First-principles data

PBE0@PBE gives a sheet of SnGeSe2 (remark: doubtful) an IP of 4.63 eV.
DFT-r2SCAN gives Al3AsSb2 in I-4m2, No. 119 a mean atomic volume of 27.2 Å³/atom.
r2SCAN+D3(BJ) gives ordered SnPtS3.5Se0.5 in Cm, No. 8 (-3% uniaxial deformation along [100]) an electron effective mass m* of 0.49 m₀.
DFT-PBEsol predicts that ordered Sr0.5Ca0.5Al2Si2 in P2/m, No. 10 ((001)-plane biaxial strain: -1%) has a calculated band gap Eg of 0.00 eV.
In the lab, CdTe (F-43m) shows a shear modulus of 14.2 GPa. In the lab, CdTe (phase not stated) shows a Young's modulus of 35.9 GPa (polycrystal, 77 K, hot-pressed Irtran). Stillinger-Weber (force field) predicts that wurtzite cadmium telluride in P63mc, No. 186 has a VRH shear modulus G of 19.94 GPa, a Young's modulus (Voigt–Reuss–Hill average) of 51.76 GPa, an elastic modulus C11 of 70.58 GPa, an elastic modulus C12 of 30.35 GPa, an elastic modulus C13 of 26.96 GPa and an elastic modulus C33 of 73.96 GPa.
MACE-MPA-0 (machine-learned potential) gives MgZn5O6 in Cm, No. 8 (remark: without LO-TO splitting) an ω_max(Γ) of 539 1/cm.
MACE-MPA-0 (machine-learned potential) gives FeSbO4 (iron antimonate) in Cmmm, No. 65 (-1.2% uniaxial deformation along [010]) a mean atomic volume of 11.5 Å³/atom.
DFT-PBEsol gives ScInN2 in P3m1 an elastic modulus C33 of 157.6 GPa, an elastic modulus C44 of 48.31 GPa, a ν (Hill average) of 0.349, an aggregate compressional wave velocity VP of 6.181 km/s, a polycrystalline transverse sound velocity of 2.980 km/s and an elastic-constant Debye temperature TD of 406.3 K.